Computed values

In experiments on GeO2 (hexagonal, P3121), the formation enthalpy is -1.917 eV/atom. When hexagonal GeO2 (space group P6_3/mmc, no. 194) is calculated with LAK (remark: doubtful: it includes the strain energy of another functional's geometry), the E_f is -1.63 eV per atom.

We ran DFT (LDA) on monoclinic WCrB8 (space group C2/m, no. 12) (biaxial ε_∥ = -1.5%, (100) plane) and found that its average DOS within approximately ±0.2 eV of the Fermi level is 0.108 states/eV per atom.

We ran DFT-PBEsol on trigonal TiSiC2 (space group P3m1, no. 156) (fixed HfSiC2 cell) and found that its average nearest-neighbour interatomic distance is 1.999 Å and its mean distance between the titanium site and the 4 closest atoms is 2.077 Å.

When orthorhombic ordered CdS0.5Se0.5 (space group Pmn2_1, no. 31) ([100]–[010] shear strain: +2.4%) is calculated with DFT (LDA), the average nearest-neighbour interatomic distance is 2.513 Å, the minimum first-shell distance around Se is 2.578 Å and the longest Se bond length in the first coordination shell is 2.598 Å.

We ran GW (G₀W₀@PBEsol) on rhombohedral InAlO3 (space group R3c, no. 161) (biaxial ε_∥ = +1%, (10-10) plane) and found that its calculated band gap E_g is 3.77 eV.

When Hf3TiS8 (space group P-3m1) is calculated with r2SCAN+rVV10, the m_h* (harmonic average over directions) is 0.860 m_0.

We ran DFT-PBEsol on triclinic TiGeSi2N4O2 (space group P1, no. 1) (+2% [010] uniaxial strain, lateral dimensions fixed) and found that its average nearest-neighbour interatomic distance is 1.717 Å, its minimum first-shell distance around Ti is 1.821 Å and its longest Ti bond length in the first coordination shell is 1.922 Å.

We ran PBE+D3 on Ga4SbAs2P (space group P-42m) and found that its softest optical mode frequency at q = 0 (negative if unstable) is 86.42 1/cm.

We ran DFT-PBEsol on tetragonal Ni2Ga2N (space group P4/mmm, no. 123) (fixed Ni2Fe2N cell) and found that its total magnetic moment per atom is 0.00 μB/atom.

We ran DFT-PBE on orthorhombic GaY2As3 (space group Cmcm, no. 63) (at p = 6 GPa) and found that its cell parameter a is 4.314 Å, its cell parameter along the b axis is 25.17 Å, its lattice constant c is 5.666 Å, its ρ is 5.099 g/cm³ and its average nearest-neighbour interatomic distance is 2.584 Å.

Experiment gives ZrO2 (phase not stated) a band gap of 5.8 eV. We ran PBEsol0 on ZrO2 (space group C2/m) and found that its calculated band gap E_g is 6.78 eV.

We ran GW (G₀W₀@PBEsol) on WMoSeTe3 (space group P3m1) (-1% biaxial strain in the (0001) plane) and found that its calculated lowest direct bandgap is 1.161 eV.

We ran PBE+U on orthorhombic Eu2NiP3 (space group Pnma, no. 62) and found that its maximum local spin moment is 6.670 Bohr magnetons.

When trigonal ZnAl2 (space group P-3m1, no. 164) is calculated with PET-OMat-S (machine-learned potential) (remark: without LO-TO splitting), the top zone-centre optical mode is 283 1/cm.

We ran SCAN on trigonal Ge2Sc2Te5 (space group P-3m1, no. 164) (P-3m1 ordering, 0% unlike pairs) and found that its average DOS within approximately ±0.4 eV of the Fermi level is 0.488 states/eV per atom.

We ran B3LYP on monoclinic HfSSe (space group P2/m, no. 10) (biaxial ε_∥ = +1.5%, (100) plane) and found that its calculated band gap E_g is 1.76 eV.

When rhombohedral ordered Mg0.75Zn0.25O (space group R-3m, no. 166) (-0.5% [0001] uniaxial strain) is calculated with PBE+D3(BJ), the cell volume per atom is 9.4 Å³/atom.

We ran DFT (LDA) on trigonal TiMo4Cr3N8 (space group P3m1, no. 156) (at p = 6 GPa) and found that its average DOS within approximately ±0.4 eV of the Fermi level is 0.549 states/eV per atom.

We ran PET-OMAD-S (machine-learned potential) on rhombohedral Zn2HfSnO6 (space group R3, no. 146) (at p = 4 GPa) and found that its cell volume per atom is 11.1 Å³/atom.

In the lab, unstrained TiO2 (anatase, I41/amd) shows an electron mass of 1 m_e (single crystal). When anatase TiO2 (space group I4_1/amd, no. 141) (+1.6% biaxial strain in (100), no Poisson relaxation) is calculated with mBJ, the m_e* is 0.90 m_0.

We ran HSE06@PBE on trigonal MgZn5O6 (space group P3m1, no. 156) (biaxial ε_∥ = +1.6%, (10-10) plane) and found that its calculated lowest direct bandgap is 2.579 eV.

We ran DFT-HSE06 on cubic Mg4TiSnO8 (space group F-43m, no. 216) ([110]–[001] shear strain: +3%) and found that its calculated lowest direct bandgap is 4.670 eV.

When orthorhombic IrPdSi2 (space group Pmn2_1, no. 31) is calculated with DFT (LDA), the E_f is -0.72 eV per atom.

When hexagonal ordered W0.5Mo0.5Se2 (space group P-6m2, no. 187) is calculated with optB88-vdW, the cell volume per atom is 21.5 Å³/atom.